Crystal; Space group; Functional; Result
La5Zn4Al; P4/mmm; r2SCAN; "single-crystal elastic constant C11 70.4 GPa; single-crystal elastic constant C12 37.4 GPa; single-crystal elastic constant C13 38.8 GPa; single-crystal elastic constant C33 69.5 GPa; single-crystal elastic constant C44 36.2 GPa; single-crystal elastic constant C66 38.9 GPa"
triclinic CrMoTe4; P1; r2SCAN+rVV10; "single-crystal elastic constant C44 19.3 GPa; single-crystal elastic constant C55 21.0 GPa; single-crystal elastic constant C66 13.8 GPa; single-crystal elastic constant C14 -3.3 GPa; single-crystal elastic constant C15 5.2 GPa; single-crystal elastic constant C16 -5.8 GPa"
KYbP2O7; P21/c; r2SCAN; "single-crystal elastic constant C44 15.4 GPa; single-crystal elastic constant C55 15.8 GPa; single-crystal elastic constant C66 54.5 GPa; single-crystal elastic constant C15 6.9 GPa; single-crystal elastic constant C25 6.0 GPa; single-crystal elastic constant C35 -11.9 GPa"
tetragonal ScRuPtSn; I-4m2; r2SCAN; "single-crystal elastic constant C11 267 GPa; single-crystal elastic constant C12 132 GPa; single-crystal elastic constant C13 132 GPa; single-crystal elastic constant C33 265 GPa; single-crystal elastic constant C44 88.2 GPa; single-crystal elastic constant C66 126 GPa"
orthorhombic TiPdP; Pnma; r2SCAN; "single-crystal elastic constant C44 64.3 GPa; single-crystal elastic constant C55 75.1 GPa; single-crystal elastic constant C66 102 GPa"
rhombohedral Ti3Ta3Ir2; R32; r2SCAN; "single-crystal elastic constant C11 338 GPa; single-crystal elastic constant C12 154 GPa; single-crystal elastic constant C13 169 GPa; single-crystal elastic constant C33 322 GPa; single-crystal elastic constant C44 111 GPa; single-crystal elastic constant C14 22.6 GPa"
cubic Ba2MnTiO6; Fm-3m; r2SCAN+U; "single-crystal elastic constant C11 303 GPa; single-crystal elastic constant C12 112 GPa; single-crystal elastic constant C44 138 GPa"
triclinic C26H18N4; P-1; r2SCAN+rVV10; "single-crystal elastic constant C11 20.2 GPa; single-crystal elastic constant C12 6.8 GPa; single-crystal elastic constant C13 3.3 GPa; single-crystal elastic constant C22 29.5 GPa; single-crystal elastic constant C23 7.5 GPa; single-crystal elastic constant C33 28.0 GPa"